| compound | symmetry | functional | principal component of the electric field gradient at the scandium site [×10²¹ V/m²] | asymmetry parameter of the electric field gradient at Sc | absolute value of eQV_zz/h at the scandium nucleus [MHz] | maximum scandium nuclear quadrupole resonance (NQR) frequency [MHz] | principal component of the electric field gradient at the indium site [×10²¹ V/m²] | asymmetry parameter of the electric field gradient at In |
|---|---|---|---|---|---|---|---|---|
| InCuSc | P$\bar{6}$2m, no. 189 | r2SCAN meta-GGA | 0.95 | 0.93 | 5.03 | 0.978 | -6.92 | 1 |